crystal, symmetry, theory, remark, energy of mixing from FrK2NbO4 and FrCs2NbO4 in the I-42m structure [meV/atom]
FrCsKNbO4, I-4, GGA-PBEsol, doubtful: the cell and its end members may not have kept one structure, 0.313